Simulation summary

Q: What does DFT-LDA give for a neutral Y-on-Ag antisite (site 1 of 3) in YAg9Bi2 (C2/m) (36-atom cell)?
A: The density of states within about 0.4 eV of the Fermi level is 0.442 states/eV per atom.

Q: What does HSE06 hybrid DFT give for a Zn-on-Ga substitution in Ni2GaO4 (I4_1/amd, #141) (1 of 4 replaced)?
A: The density of states within about 0.4 eV of the Fermi level is 0.124 states/eV per atom, the spin polarisation near the Fermi level is 100 %, the net spin moment of the cell is 11 μB and the largest spin moment on one atom is 1.485 μB.

Task: estimate the GGA-PBEsol result for IrCo4Ni (C2, #5).
Answer: density of states within about 0.4 eV of the Fermi level 1.371 states/eV per atom, spin polarisation near the Fermi level -25.77 % and largest spin moment on one atom 1.661 μB

Q: What does GGA-PBEsol give for a neutral B interstitial in HfPtCuIn (F-43m) (32-atom cell)?
A: The density of states within about 0.4 eV of the Fermi level is 0.365 states/eV per atom.

Task: estimate the GGA-PBEsol result for Si2C (I-4m2).
Answer: density of states within about 0.4 eV of the Fermi level 0.208 states/eV per atom

Task: estimate the HSE06 hybrid DFT result for C substituting for N (site 1 of 3) in Zr6N5 (C2/m) (1 in 15).
Answer: density of states within about 0.4 eV of the Fermi level 0.286 states/eV per atom

Task: estimate the HSE06+D3(BJ) result for a P-on-Se substitution (next to 3 Zr) in Hf2ZrSe2Te4 (P3m1, #156) (1 of 8 replaced).
Answer: density of states within about 0.4 eV of the Fermi level 0.123 states/eV per atom

Task: estimate the HSE12s result for a neutral missing Au atom in AuCu3 (I4/mmm, #139) (32-site supercell).
Answer: density of states within about 0.4 eV of the Fermi level 0.234 states/eV per atom

Task: estimate the r2SCAN meta-GGA result for a Sb-on-As substitution in In2PAs (P4/mmm, #123) (1 of 8 replaced).
Answer: density of states within about 0.4 eV of the Fermi level 0.493 states/eV per atom

Task: estimate the GGA-PBEsol result for a Co-on-Fe substitution (site 4 of 5) in MnFe5Ni (R3m, #160) (20% Co doping).
Answer: density of states within about 0.4 eV of the Fermi level 1.386 states/eV per atom, spin polarisation near the Fermi level -9.11 %, net spin moment of the cell 8.191 μB and largest spin moment on one atom 2.260 μB

Task: estimate the r2SCAN+SOC result for a neutral missing C atom in HfWRuC (P-6m2, #187) (32-site supercell).
Answer: density of states within about 0.4 eV of the Fermi level 0.559 states/eV per atom

Q: What does DFT-LDA give for AgInSe2 (R-3m)?
A: The density of states within about 0.4 eV of the Fermi level is 0.363 states/eV per atom.

Task: estimate the r2SCAN meta-GGA result for an As-on-Si substitution (site 3 of 5) in W3Mo2Si10 (I4/mmm, #139) (10% As doping).
Answer: density of states within about 0.4 eV of the Fermi level 0.173 states/eV per atom

Q: What does r2SCAN+SOC give for a Zn-on-Rh substitution (12-fold site) in Rh2Al5 (P6_3/mmc, #194) (1 of 8 replaced)?
A: The density of states within about 0.4 eV of the Fermi level is 0.242 states/eV per atom.

Q: What does r2SCAN meta-GGA give for B substituting for N in Zr8C5N3 (R-3m) (1 in 6)?
A: The density of states within about 0.4 eV of the Fermi level is 0.189 states/eV per atom.

Task: estimate the HSE06 hybrid DFT result for a neutral W vacancy in TaW4 (I4/m) (25-atom cell).
Answer: density of states within about 0.4 eV of the Fermi level 0.412 states/eV per atom

Q: What does GGA-PBEsol give for SrLaPd2As2 (Imm2, #44)?
A: The density of states within about 0.4 eV of the Fermi level is 0.394 states/eV per atom, the shear modulus (Hill average) is 38.26 GPa, the Young's modulus (Hill average) is 100.2 GPa, the highest zone-centre vibration of the computed cell is 230.2 cm⁻¹, the Poisson's ratio (Hill average) is 0.309 and the longitudinal speed of sound in a polycrystal is 4.348 km/s.

Q: What does MS-PBEl give for a Sr-on-Sc substitution in Sc2IrO6 (P4_2/mnm, #136) (1 of 8 replaced)?
A: The density of states within about 0.4 eV of the Fermi level is 0.611 states/eV per atom.

Task: estimate the vdW-DF-C09 result for ScBiS2 (C2/c, #15).
Answer: density of states within about 0.4 eV of the Fermi level 0.140 states/eV per atom

Q: What does vdW-DF3-opt1 give for a Pb-on-Mg substitution in Mg2WRh3 (P4/mmm, #123) (1 of 8 replaced)?
A: The density of states within about 0.4 eV of the Fermi level is 0.588 states/eV per atom.

Q: What does r2SCAN meta-GGA give for an O-on-B substitution (next to 5 B and 1 C) in rhombohedral B13C2 (1 of 52 replaced)?
A: The density of states within about 0.4 eV of the Fermi level is 0.125 states/eV per atom.

Q: What does r2SCAN+SOC give for MoPt2Ag (P4/mmm, #123)?
A: The density of states within about 0.4 eV of the Fermi level is 0.549 states/eV per atom.

Q: What does HSE06 hybrid DFT give for a C-on-N substitution in U2N2Te (I4/mmm, #139) (1 of 10 replaced)?
A: The density of states within about 0.4 eV of the Fermi level is 0.128 states/eV per atom, the spin polarisation near the Fermi level is 99.99 %, the net spin moment of the cell is 19 μB and the largest spin moment on one atom is 1.509 μB.

Task: estimate the HSE12s result for a neutral Ti-on-Al antisite defect in TiRh2Al (I4/mmm, #139) (32-site supercell).
Answer: density of states within about 0.4 eV of the Fermi level 0.339 states/eV per atom

Q: What does r2SCAN meta-GGA give for WMo2CrC4 (Imm2)?
A: The density of states within about 0.4 eV of the Fermi level is 0.246 states/eV per atom.

Q: What does HSE12s give for neutral interstitial Tl in FrTl2In (P2_1/m, #11) (32-site supercell)?
A: The density of states within about 0.4 eV of the Fermi level is 0.416 states/eV per atom.

Task: estimate the DFT-LDA result for HfZrCS (P-6m2, #187).
Answer: density of states within about 0.4 eV of the Fermi level 0.222 states/eV per atom

Task: estimate the HSEsol result for C15 TiCo2 (Fd-3m).
Answer: density of states within about 0.4 eV of the Fermi level 0.865 states/eV per atom

Task: estimate the WC result for a neutral Mg-on-Rh antisite (site 1 of 2) in MgRh2Ni (I-4m2) (32-atom cell).
Answer: density of states within about 0.4 eV of the Fermi level 1.012 states/eV per atom

Task: estimate the MS-B86bl result for a neutral Pt-on-Si antisite defect (site 1 of 3) in Y2CrPt3Si4 (P-4m2, #115) (30-site supercell).
Answer: density of states within about 0.4 eV of the Fermi level 0.414 states/eV per atom, spin polarisation near the Fermi level -3.01 %, net spin moment of the cell 8.292 μB and largest spin moment on one atom 2.788 μB

Q: What does GGA-PBEsol give for a neutral missing La atom in LaRhAsO (P4/nmm, #129) (32-site supercell)?
A: The density of states within about 0.4 eV of the Fermi level is 0.351 states/eV per atom.

Task: estimate the DFT-LDA result for a Sc-on-Mo substitution in WMoS2Te2 (P2_1/m, #11) (1 of 4 replaced).
Answer: density of states within about 0.4 eV of the Fermi level 0.402 states/eV per atom